2H-AlN, titanium on the aluminum site, neutral charge state with 1 unpaired electron; r²SCAN; Ti displacement from the ideal lattice site 0.12 angstrom